PBEsol predicts that the (110) surface of CrRh [P4/mmm] (9.2 Å film) (remark: doubtful) has an electron work function of 4.76 eV.

PET-OMat-S (machine-learned potential) gives ZnVO₃ [Cmcm] (remark: without LO-TO splitting) a highest-frequency Γ mode without LO–TO splitting of 936 cm^-1.

MGGAC predicts that Bi on the Mg site (BiMg) in Li₂MgBr₄ [Cmmm] (sublattice concentration 1/8) has a net spin magnetization integrated over the cell of 1.022 μB.

r²SCAN+rVV10 predicts that Zr₂CoGe₂(010) [C2/m] (thickness t = 7.9 Å) has a mean density of states in a window of roughly ±0.2 eV centred on EF of 0.809 states/eV per atom.

r2SCAN gives YZrGe(100) [P4/nmm] (thickness t = 12.4 Å) an electron work function of 3.51 eV.

PBEsol predicts that a neutral missing Au atom (VAu) (4-fold site) in Sr₃Mg₂Au₄Ga₂ [P-3m1] (33 atoms/cell) has a mean density of states in a window of roughly ±0.4 eV centred on EF of 0.543 states/eV per atom.

r²SCAN+D3(BJ) gives VNi2Te3 [P21/m] a computed VBM–CBM gap of 0.00 eV.

HSE06 predicts that Si on the Al site (SiAl) (13-fold site) in Ti₂RuNi₂Al₅ [P4/mmm] (sublattice concentration 1/20) has a mean density of states in a window of roughly ±0.4 eV centred on EF of 0.390 states/eV per atom.

HSE06 gives CsLuTe₂(11-20) [R-3m] (thickness t = 8.8 Å) a surface energy per unit area of 0.33 J/m².

rVV10 predicts that NbWS3Se [Pm] has a mean density of states in a window of roughly ±0.2 eV centred on EF of 0.463 states/eV per atom, a G_VRH of 31.74 GPa, an aggregate Young's modulus Y (VRH) of 79.57 GPa and a νH of 0.253.

MACE-MPA-0 (machine-learned potential) predicts that the (100) surface of TaNb7 [I4/mmm] (6.9 Å film) has a surface energy per unit area of 2.05 J/m².

r2SCAN gives ScAgHfS₄ [Imma] a computed VBM–CBM gap of 0.96 eV.